Calculated properties

optPBE-vdW run on monoclinic YAgSSe [P2_1, #4] finished: E_form = -1.39 eV atom⁻¹
DFT-r2SCAN run on tetragonal Al2SiS [I-42d, #122] finished: E_form = -0.45 eV atom⁻¹
DFT (LDA) run on orthorhombic Hf2TiSiGe [Pmc2_1, #26] (remark: doubtful: it includes the strain energy of another functional's geometry) finished: E_form = -0.80 eV atom⁻¹
r2SCAN+SOC run on tetragonal TaMo6 [I4/mmm, #139] (remark: doubtful: it includes the strain energy of another functional's geometry) finished: E_form = -0.08 eV atom⁻¹